First-principles data

YPt2Ge2 (space group P4/nmm, #129) (at 6 GPa) was studied in HISS+SOC, where its mean density of states in a window of roughly ±0.2 eV centred on EF equals 0.354 states/eV per atom.
Ca3In2O6 (space group I4/mmm, #139) was studied in HSE06+BSE, where its optical reflectivity at a wavelength of 589 nm equals 12.90 % and its optical constant n at 589 nm equals 2.121.
SnSTe (space group Pm, #6) (43% unlike-species pairs, Pm ordering) was studied in HSE06 (remark: doubtful: it includes the strain energy of another functional's geometry), where its formation enthalpy equals -0.19 eV atom⁻¹.
BaBe2NiB2O6F2 (space group P-3, #147) was studied in PBEsol+SOC, where its magnetic moment equals 0.14 μ_B/atom.